Simulation summary

PdYGe (Imm2, #44) (r²SCAN meta-GGA geometry, axes labelled b, c, a from longest to shortest) was studied in HSE06, where its G/A (ballistic) across (111) equals 0.368 ×10¹⁵ S/m².
Within r2SCAN, tetragonal (P42/nmc) Hf0.5Zr0.5O2 co-doped with 12.5 at.% Gd and 12.5 at.% Nb (cation basis) (fully relaxed Hf12Zr12Gd4Nb4O64 supercell, one special quasi-random structure) (remark: not checked against measurements) is found to have a smallest pseudocubic lattice constant of 5.121 Å, an intermediate pseudocubic lattice parameter of 5.132 Å and a largest of the three pseudocubic cell lengths of 5.226 Å.
Interstitial Si in CuAu-ordered GaAlAs2 (P-4m2) (an ordered alloy) was studied in r2SCAN with HSE06 band edges (remark: a lower state may be missing), where its trap level E_t − E_v (2+/0) equals 0.89 eV and its trap depth E_c − E_t (2+/0) equals 0.95 eV.
C_O-Li_i in β-gallium sesquioxide (C2/m, #12) (charge-state-specific ground-state geometry) was studied in DD-r2SCAN (remark: not checked against measurements), where its relaxation volume (charge state +1, electron reservoir at the VBM) equals 10.6 Å^3, its charge-state +1 relaxation volume, Fermi level pinned to the conduction band edge equals 17.8 Å^3, its change in formation energy per unit tensile biaxial strain in the (001) plane for charge state +1 with the Fermi level at the valence band maximum equals -381 meV/% and its strain coefficient of the formation energy for uniaxial stress along [100], tension positive, charge state q = +1, E_F = VBM equals -188 meV/%.
Within PBEsol, nickel (Fm-3m, #225) (shear plane (110), shear direction [1-10], remaining stresses zero) is found to have an E_strain at shear strain γ = 19.2% of 65.2 meV atom⁻¹ and an E_strain at shear strain γ = 21% of 73.9 meV atom⁻¹.
a (110) slab in vacuum with 6 cation layers cleaved from bulk α-PbO2-type TiO2 (space group Pbcn) (clean slab, indexed to a 4.5 × 5.5 × 4.9 Å bulk cell) was studied in one-shot HSE06 on r2SCAN+rVV10 orbitals and geometries (remark: not checked against measurements; these methods wrongly put other TiO2 phases below rutile), where its formation energy from the bulk rutile polymorph (P42/mnm) equals 175.4 meV per cation and its energy of the parent bulk crystal relative to bulk rutile (P42/mnm) equals -8.7 meV per cation.
F_O in monoclinic zirconium(IV) oxide (O site with CN = 3, q = +1, defect conc. 1E20/cm3, excl. free-carrier scattering, direction-averaged) was studied in r2SCAN + T-matrix and Boltzmann transport (remark: this method missed its lab check on dopants that give free carriers; the defect's scattering is probably a little low; the host's anharmonic force constants fit less well than usual), where its κ_L (300 K, boundary MFP 20 nm) equals 5.03 W m⁻¹ K⁻¹, its κ_L (300 K, boundary MFP 100 nm) equals 7.40 W m⁻¹ K⁻¹ and its κ_L (300 K, boundary MFP 1000 nm) equals 9.65 W m⁻¹ K⁻¹.
Au2Nb (P6/mmm, #191) was studied in PBEsol (remark: not checked against measurements; the lattice has imaginary phonons at 295 K in one or more functionals), where its (ħω_p,a)² equals 9.54 eV² and its ħ²ω_p² (Drude, E ∥ c) equals 47.4 eV².
Within r2SCAN+rVV10, Zn/Zr co-substituted wurtzite AlN with cation-site fractions of 16.7% Zn and 16.7% Zr ((0001) film, 0% biaxial strain, one Al32Zn8Zr8N48 SQS, single-domain) (remark: not checked against measurements) is found to have an e33 piezoelectric coefficient of 2.09 C/m², an e31 piezoelectric coefficient of -0.68 C/m², an e15 piezoelectric coefficient of -0.33 C/m² and a thin-film piezoelectric stress constant e31,f (clamped) of -1.65 C/m².
An ordered monolayer of the phosphonic acid C4H11O3P (R-PO(OH)2 → RPO3H* + ½ H2, R = butyl) on bare Ag(111) (3.47 molecules per nm², 1 per cell) was studied in rev-vdW-DF2, where its n(gauche) for the tail bonds equals 0 per cell, its average number of bonds formed with the substrate equals 3 per molecule and its mean molecule–substrate oxygen–silver bond distance equals 2.40 Å.
Within rev-vdW-DF2//r2SCAN+rVV10, the reaction Ru(tmm)(CO)3 → C7H5O3Ru* + H* (by C-H scission; Ru(tmm)(CO)3 = tricarbonyl(trimethylenemethane)ruthenium) at a full inhibitor layer of C6H6 (bound by C6H6 → C6H6*; 2.5 per nm²) on clean Ru(0001) (in-plane cell area 1.57 nm²) (remark: not checked against measurements; an inhibitor lifts off the surface, over an unknown barrier; includes a rearrangement of the surface; the inhibitors move aside, over an unknown barrier; the top may be a constrained point on the way into the layer) is found to have a saddle-point energy relative to the isolated reactants of 0.73 eV and an E_TS(inhibited) − E_TS(uninhibited), each at its best site of 3.76 eV.
Within r2SCAN, an O vacancy with added 2 H near the interface of amorphous Al2O3 on β-Ga2O3(-201) (1.1 Å into the a-Al2O3 from interface 1) (remark: one site in one model; this method missed its lab check) is found to have an O–H bond length in charge state +2 of 0.965 Å, a harmonic O–H stretching wavenumber in charge state +2 of 3743 cm-1, an anharmonic O-H stretch vibration wavenumber, q = +2 of 3559 cm-1, a harmonic ν(O-D) at q = +2 of 2725 cm-1 and an anharmonic O-D stretch wavenumber at charge state +2 of 2627 cm-1.
AsH3 on clean TiN(100) (non-dissociative adsorption, θ = 0.86 nm⁻²) was studied in rev-vdW-DF2 (remark: the program warned about an electronic state), where its shortest As(adsorbate)-Ti(surface) bond length equals 2.77 Å.
CHCCCHCHC adsorbed on Ir(211) was studied in rev-vdW-DF2, where its shortest adsorbate-to-substrate C–Ir bond distance equals 1.97 Å, its longest C-C bond length in the adsorbate equals 1.44 Å and its longest carbon-hydrogen bond length in the adsorbate equals 1.10 Å.
Within r2SCAN+rVV10, antipolar orthorhombic (Pbca) Hf0.5Zr0.5O2 with Mg on 3.12% of the cation sites and compensating vacancies on 1.56% of the O sites (clamped to the polar phase's (111) plane at -2% biaxial strain, in its own lowest orientation, one quasi-random Zr16Hf15MgO63 cell) is found to have an ECN of Mg of 5.8, a mean interatomic distance from Mg to its bonded neighbors of 2.106 Å, an ECN of Hf of 6.7, a mean interatomic distance from Hf to its bonded neighbors of 2.115 Å, an ECN of Zr of 6.8 and a mean interatomic distance from Zr to its bonded neighbors of 2.136 Å.
An In atom (with a share of the trapped electrons; neighbours O at 2.16, 2.19, 2.48 and 2.56 Å; nearest metal Ga at 2.61 Å; 1.82 Å from the defect) at an O vacancy holding one H (charge -1; as H on metal; the missing O was bonded to 3 Ga; nearest metals Ga at 1.6 Å, In at 1.8 Å, Ga at 2.1 Å, Ga at 3.1 Å and Ga at 3.4 Å) in amorphous In-Ga oxide (In:Ga = 1:5) was studied in HSE06 ΔSCF on r2SCAN geometries (remark: not checked against measurements; a learned potential made the glass; metals trap two of the electrons, and in HSE06 such forms are almost never as stable as charge +1; without the cell's charged background, about 0.2 eV higher per unit of positive charge), where its In 3d core-level shift (CLS) from the mean In binding energy in the pristine film equals -0.66 eV.